yellow TlI by r2SCAN+rVV10 => elastic tensor component C44 7.2 GPa, elastic tensor component C55 21.7 GPa, elastic tensor component C66 4.9 GPa
MnGaAlO4 (space group Cmcm) by r2SCAN+U => elastic tensor component C44 38.2 GPa, elastic tensor component C55 21.0 GPa, elastic tensor component C66 53.6 GPa
CaYMn2O6 (space group Pmn2_1) by r2SCAN+U => elastic tensor component C11 277 GPa, elastic tensor component C12 147 GPa, elastic tensor component C13 152 GPa, elastic tensor component C22 273 GPa, elastic tensor component C23 126 GPa, elastic tensor component C33 289 GPa
CaAu2GeS4 (space group I222) by r2SCAN+rVV10 (remark: elastically unstable) => elastic tensor component C44 4.0 GPa, elastic tensor component C55 14.7 GPa, elastic tensor component C66 -5.0 GPa